First-principles data

r2SCAN with a full core hole gives an O atom (of a hydroxyl; neighbours Zn at 2.01 Å (which has 4 O), In at 2.28 Å (6 O), In at 2.30 Å (5 O); H at 0.987 Å; 0.99 Å from the defect) at interstitial H (charge +1; as a hydroxyl; nearest metals Zn at 2.4 Å, In at 2.6 Å, In at 2.7 Å, Zn at 2.9 Å and Zn at 3.0 Å) in non-crystalline InGaZnO4 formed by cooling at 3 kelvin per picosecond (remark: such values missed their lab check; a learned potential made the glass) a shift of the onset of the O K-edge absorption (relative to the same atom without the defect) of 2.11 eV and a shift of the centroid of the O K-edge absorption (relative to the same atom without the defect) of 0.92 eV.